{"formula": "monoclinic ZrO2", "sg": "P21/c", "case": "Cu on Zr's site, charge 0, spin 1/2, about C1 symmetry, nucleus: Cu with 4 O at 1.81 to 1.89 Å, part of the defect, 3.07 Å from the atom with the most spin", "xc": "HSE06", "remark": "not checked against measurements", "copper-63 quadrupolar coupling constant [MHz]": 99.7, "η_Q": 0.15}
{"formula": "quartz (SiO₂)", "sg": "P3₂21, No. 154", "case": "(B_{Si}–Cuᵢ) defect complex, charge +1, spin 1/2, about C1 symmetry, nucleus: Cu with 3 O at 1.84 to 2.00 Å and 1 B at 2.53 Å, part of the defect and with the most spin", "xc": "HSE06", "remark": "not checked against measurements", "copper-63 quadrupolar coupling constant [MHz]": 82.2, "η_Q": 0.55}
{"formula": "tetragonal TiSrO₃", "case": "point defect Cu_{Ti}, charge -1, spin 1, about C1 symmetry, nucleus: Cu with 6 O at 1.97 to 2.00 Å, part of the defect and with the most spin", "xc": "PBEsol on HSE06 geometries", "remark": "not checked against measurements; some of the distortion may be the host's own", "copper-63 quadrupolar coupling constant [MHz]": 1.75}
{"formula": "GaN", "case": "point defect Cu_{Ga}, charge +1, spin 3/2, about C3v symmetry, nucleus: Cu with 4 N at 1.96 Å, part of the defect and with the most spin", "xc": "r2SCAN on HSE06 geometries", "remark": "not checked against measurements", "copper-63 quadrupolar coupling constant [MHz]": -3.60}
{"formula": "ZnO", "case": "point defect Cu_{Zn}, charge +1, spin 1, about C1 symmetry, nucleus: Cu with 4 O at 1.88 to 1.91 Å, part of the defect and with the most spin", "xc": "DD-PBE0 on HSE06 geometries", "remark": "not checked against measurements; the sign means little, as η is near 1", "copper-63 quadrupolar coupling constant [MHz]": -55.5}